Calculated properties

At the PBEsol level, TaNb3N4O4 (space group Cm) (remark: doubtful: it includes the strain energy of another functional's geometry) shows a ΔH_mix relative to TaNO (C2/m) and NbNO (C2/m) of 4.234 meV atom⁻¹.